MgGe<sub>2</sub>O<sub>3</sub> (Pnma, #62) | perturbation theory (r²SCAN) | electronic permittivity, as AMSET was given it: 5.4
Ag<sub>2</sub>BeGeSe<sub>4</sub> (I-4, #82) | HSE06 with spin-orbit coupling where it matters, over all directions | mean electron effective mass: 0.17 electron masses
CaCd<sub>2</sub>ZnSe<sub>4</sub> (I-4, #82) | HSE06 | computed least direct gap: 2.32 eV | computed band gap with spin-orbit coupling: 2.19 eV
AgC<sub>3</sub>N<sub>4</sub>H<sub>2</sub> (Pna2<sub>1</sub>, #33) | r2SCAN (remark: without LO-TO splitting) | highest zone-center phonon frequency: 3230 cm⁻¹
Pb<sub>2</sub>ZrTiO<sub>6</sub> (P4mm, #99) | PBE0 | computed band gap: 4.14 eV
HgSnS<sub>3</sub> (C222<sub>1</sub>, #20) | HSE06 | complexity factor of the holes in HSE06: 1.4 | hole mass in HSE06, in the lightest direction: 1.03 mₑ | hole mass in HSE06, in the heaviest direction: 1.45 mₑ | least vertical distance from the holes' band to the next, near its edge, in HSE06: 0.05 eV | assured complexity factor of the holes in HSE06: 1.2 | assured density-of-states mass of the holes in HSE06: 1.32 mₑ
Sr2La2O5 (Cmcm), (131) surface | r2SCAN | surface energy: 0.79 J/m²
Li<sub>4</sub>YP<sub>2</sub> (R-3m, #166) | anisotropic Eliashberg theory in r²SCAN | superconducting temperature by anisotropic Eliashberg theory in r2SCAN, with any correction for spin-orbit coupling: 0.0 K
MgCoZr(PO<sub>4</sub>)<sub>3</sub> (R3c, #161) | r²SCAN+U | density: 3.36 g/cm³ | energy above competing phases: 60 meV/atom
TlIn5S6 (P21/m), (102) surface | r²SCAN+rVV10 | surface energy: 0.42 J/m²
CaY<sub>2</sub>Te<sub>4</sub> (P2/m, #10) | derived from AMSET without the carriers' screening of phonons (r²SCAN's bands fitted to HSE06's, with spin-orbit coupling), and from the phonons' Boltzmann equation (r²SCAN+rVV10) | peak figure of merit with holes at 600 K for the lattice scaled from 300 K: 0.171
SrCaMgP<sub>2</sub> (Cmc2<sub>1</sub>, #36), (130) slab | r²SCAN+rVV10 | ionization potential: 3.29 eV